Calculated properties

According to r2SCAN meta-GGA, a Zn atom (neighbours O at 1.94, 1.94 and 1.96 Å; nearest metal Zn at 2.94 Å; 2.03 Å from the defect) at an O vacancy (charge +1; the missing O was bonded to 4 Zn; nearest metals Zn at 1.5 Å, Zn at 2.0 Å, Zn at 2.0 Å, Zn at 2.9 Å and Zn at 3.5 Å) in amorphous Ga-Zn oxide (Ga:Zn = 1:5) (remark: not checked against measurements; a learned potential made the glass; the isotropic part lacks core polarization; this form is never the stable one in HSE06) has an A_iso(⁶⁷Zn) of 91.0 MHz, a principal value of A(⁶⁷Zn) with the smallest magnitude of 84.0 MHz, a principal ⁶⁷Zn hyperfine coupling constant of intermediate magnitude of 85.0 MHz and a ⁶⁷Zn hyperfine principal value (largest in magnitude) of 102 MHz.
According to r2SCAN meta-GGA, the Si–C complex (SiAl–CO) in alpha-Al2O3 in #167 (q = -1) has a mean QTAIM charge q(O) of 2 atoms 3.0 Å from the centre of the defect of -1.69 e, a Bader charge of one O atom 3.1 Å from the defect center of -1.68 e, a Bader charge of one Al atom 3.2 Å from the defect center of 2.51 e, a Bader charge of one O atom 3.4 Å from the defect center of -1.68 e and a Bader charge of one O atom 3.5 Å from the defect center of -1.68 e.
At the PBEsol ΔSCF on r2SCAN geometries level, the H–As complex (H_{i}–As_{Ge}) in Ge-I (at the measured lattice, charge 0, atom: Ge with 3 Ge at 2.44 to 2.46 Å and 1 As at 2.47 Å, 2.5 Å from the defect) (remark: such values missed their lab check; one k-point can split like atoms by about 0.3 eV) shows an EB(Ge 2p) − EB(Ge 2p, perfect crystal) of 0.15 eV.
At the rev-vdW-DF2 level, CHCO_ads on tungsten (110) shows a sum of net atomic Bader charges over the adsorbate of -1.46 e, a ΔΦ (after minus before adsorption) at one adsorbate per 1.14 nm² of 0.02 eV and a largest harmonic frequency of the adsorbed species of 2963 cm^-1.
At the r2SCAN on r2SCAN+rVV10 geometries level, reacted SF6 (split into F3S (with no bond to the surface) and 3 × F (on Ru)) on Ru(0001), with a quarter layer of O in hcp hollows (2×2) (coverage 0.99 per nm²) (remark: other products may be lower) shows a surface work function in the presence of the adsorbate of 5.41 eV.
According to a collision-limit estimate on ωB97M(2)//PBE0-D3(BJ), the gas-phase reaction SnMe3(OiPr) → SnMe2(OiPr) + Me (remark: not checked against measurements) has a log10 of the upper limit to the high-pressure-limit rate constant (s⁻¹) at 200 °C of -13.8, a log10 of the upper limit to the high-pressure-limit rate constant (s⁻¹) at 300 °C of -8.2 and a log10 of the upper limit to the high-pressure-limit rate constant (s⁻¹) at 400 °C of -4.2.
According to PBEsol on HSE06 geometries, an oxygen–hafnium divacancy (VO–VHf) in monoclinic HfZrO4 in #7 (polar orthorhombic phase, Hf and Zr in alternate (001) planes, charge -3, spin 1/2, on the O site with 2 Hf and 1 Zr at a mean 2.11 Å, about C1 symmetry, nucleus: Zr with 6 O at 2.02 to 2.28 Å, with the most spin) has a ∫(ρ↑ − ρ↓) dV over the atom's Voronoi cell of 0.350 electrons.
At the r2SCAN meta-GGA level, an O atom (bonded to 2 In and 2 Zn; 3.84 Å from the defect) at interstitial H (charge +1; as a hydroxyl; nearest metals Zn at 2.3 Å, Zn at 2.4 Å, In at 2.4 Å, Zn at 2.4 Å and In at 2.8 Å) in amorphous ternary oxide containing indium and zinc in a mole ratio of 1 to 2 (remark: not checked against measurements; a learned potential made the glass; without the cell's charged background, about 0.2 eV higher per unit of positive charge; with the core hole its sign may differ) shows an O 1s binding energy shift in the initial-state approximation, relative to the O mean in the pristine film of 0.24 eV and an O 1s BE shift (initial state only, same atom, defective minus pristine) of 0.01 eV.
At the PBEsol + Landauer transport level, an interstitial C impurity at the (1 -4 0)/(-10 -2 7) asymmetric Σ51 boundary, 48.9°, in bcc Mo (MLIP stability rank 50/123 (rank 1 most stable), solute coverage 0.81 atoms/nm²) (remark: the same calculation in r2SCAN missed its lab check on pure metals' clean boundaries) shows an added area-specific resistance vs. the undoped boundary of 0.019 fΩ m², a RA of 1.00 fΩ m², an average electron reflection coefficient, incident from the (1 -4 0) grain of 56.7 %, an average electron reflection coefficient, incident from the (-10 -2 7) grain of 54.5 % and a specific Landauer conductance (per unit area) of 0.5558 ×10¹⁵ S/m².
At the r2SCAN meta-GGA level, an O atom (neighbours Zn at 1.91 Å (which has 4 O), Zn at 1.95 Å (4 O), Zn at 1.96 Å (5 O), Zn at 2.02 Å (4 O); H at 2.14 Å; 2.14 Å from the defect) at interstitial H (charge 0; as H on metal; nearest metals Zn at 1.7 Å, Zn at 2.0 Å, Zn at 2.2 Å, Zn at 2.7 Å and Zn at 2.8 Å) in amorphous In-Zn oxide (In:Zn = 1:3) (remark: a learned potential made the glass; the structure isn't a minimum in HSE06; this form is never the stable one in HSE06) shows a s contribution to the local spin moment in the PAW sphere of 0.005 electrons and a p-projected spin density integrated over the atomic PAW sphere of 0.073 electrons.
According to LAK on r2SCAN geometries, an O atom (bonded to 1 In and 3 Zn; 3.01 Å from the defect) at an O vacancy holding one H (charge +1; as H on metal; the missing O was bonded to 4 Zn; nearest metals Zn at 2.0 Å, Zn at 2.1 Å, Zn at 2.2 Å, Zn at 2.6 Å and Zn at 3.6 Å) in amorphous ternary oxide containing indium and zinc in a mole ratio of 1 to 5 (remark: such values missed their lab check; a learned potential made the glass; includes a lasting rearrangement of the glass) has a NQCC C_Q for ¹⁷O of -1.51 MHz.
According to RPBE//rev-vdW-DF2, the reaction Al(C2H5)3Cl* + ScCp2* → Sc(C2H5)Cp2* + Al(C2H5)2Cl* on Al/Sc-terminated Al3Sc(111) (remark: this method puts whole depositions too far uphill) has a ΔE_rxn (species adsorbed separately) of -0.02 eV.